| Crystal | Space group | Case | Theory | Bulk modulus [GPa] |
|---|---|---|---|---|
| Rb2O2 | Immm | - | r2SCAN+rVV10 | 32 |
| Rb3K5Be8O12 | Pm | - | r2SCAN+rVV10 | 57 |
| TiMnP | P-62m | no spin | r²SCAN | 226 |
| Ta2W | I4/mmm | - | r²SCAN | 234 |